First-principles data

We ran HSE06 on Si at an interstitial site in zinc telluride and found that its dNN(Si–Zn) at q = +2 is 2.79 Å and its dNN(Si–Zn) at q = 0 is 2.29 Å.